DFT results

GGA-PBE predicts that a sheet of TiSnS4 (+3% biaxial strain in its plane) has an electron affinity χ of 6.35 eV.
r²SCAN gives a freestanding sheet of lead bismuth selenide (PbBi₂Se₄) (uniaxial strain ε_yy = +2%, y in-plane and ⊥ shortest lattice vector) an electron affinity χ of 5.09 eV.